Formula, Space group, System, Method, Remark, Result
copper, "Fm3̄m, no. 225", "substitutional Al-Cl pair (both on Cu sites), supercell of 108 sites, pair distance 4.46 Å, ideal sites 4.37 Å apart, 2 shared host neighbours", r2SCAN, -, d_min(Cl-Cu) 2.56 Å; distance of the chlorine atom from its nominal lattice position 0.07 Å
gas-phase reaction WMeF5 → WF5 + Me, -, -, a collision-limit estimate on CCSD(T)//PBE0-D3(BJ), not checked against measurements, common logarithm of an upper bound on the high-pressure-limit rate constant in s⁻¹ at 200 °C -3.1; common logarithm of an upper bound on the high-pressure-limit rate constant in s⁻¹ at 300 °C 0.6; common logarithm of an upper bound on the high-pressure-limit rate constant in s⁻¹ at 400 °C 3.3
amorphous HfO2 and amorphous SiO2 between TiN(001) electrodes with 1.7 more O per nm², -, O atom (bonded to 1 Ti at 1.96 Å and 2 Hf at 2.00 to 2.13 Å; 2.7 Å from the defect's centre; 1.9 Å into the amorphous HfO2 from the electrode's outer plane) at interstitial F (1.8 Å into the amorphous HfO2 from the electrode's outer plane) in a stack, PBEsol ΔSCF on r2SCAN geometries, atoms' shifts narrowly missed their lab check; one small model of the interface; includes a wider rearrangement of the stack, O 1s core-level shift (CLS) referenced to the same atom in the defect-free cell -0.34 eV; initial-state term of ΔEB(O 1s) relative to the same atom in the defect-free model -0.31 eV; final-state term of ΔEB(O 1s) relative to the same atom in the defect-free model -0.03 eV
silicon (100)-(2×1) with a single fluorine on each dimer atom, -, "etch step (*Si)2(*SiF)Si• + Cl2(g) → (*Si)2(*SiF)SiCl + Cl(g) (the dangling bond taking Cl from Cl2), 1.18 nm² surface cell", rev-vdW-DF2//r2SCAN+rVV10, not checked against measurements; other bonds change too; without the halogen atom's spin-orbit coupling, "overall reaction energy, separated reactants to separated products -1.35 eV"